First-principles data

| Crystal | Symmetry | Method | Bulk modulus B [GPa] |
|---|---|---|---|
| Br4 Cu2 I2 Te1 | P-1, triclinic | HSE06+D3(BJ) | 20 |
| As2 Ir1 Mn1 Sr1 | F222, orthorhombic | DFT (PBEsol) | 85 |
| Cd1 Cl6 Cs2 Sr1 | Fm-3m, cubic | PET-MAD-S 1.6+D3(BJ) (machine-learned potential) | 29 |
| Ag1 B1 Se2 | C2/m, monoclinic | PET-OMat-S (machine-learned potential) | 41 |
| Be1 Cd3 Se2 Te2 | Fmm2, orthorhombic | DFT (PBEsol) | 51 |
| zinc silicon nitride | R3m, rhombohedral | rev-vdW-DF2 | 175 |
| Ag5 Zn1 | P-6m2, hexagonal | PET-MAD-S 1.6 (machine-learned potential) | 84 |
| BaSr2CaPd | P4/mmm | MACE-MPA-0 (machine-learned potential) | 19 |